Calculated properties

[DFT-PBE] (010)-oriented GeSe2O6 surface (P21/c, monoclinic), 7.0 Å film: electron affinity = 4.18 eV
[HSE06@PBE] (10-10)-oriented InCsI2 surface (P-3m1, trigonal), 13.4 Å film: electron affinity = 2.47 eV